First-principles data

At the r²SCAN ΔSCF on r²SCAN+rVV10 geometries level, a Cl atom (bonded to 2 F, and to O of the surface) of intact adsorbed ClF3 on am-HfO₂ with a surface F concentration of 6.7 at./nm² (coverage 0.84 × 10¹⁴ cm⁻²) (remark: not checked against measurements; one small patch, and a learned potential made the glass; the surface is metastable, as it has a lower form; partly dissociated, with a bond stretched by over 18%; at best metastable, as a reacted form is lower) shows an initial-state part of BE(Cl 2p3/2) − BE(2p3/2 of Cl bonded to 3 F in ClF₃ gas) of -0.56 eV.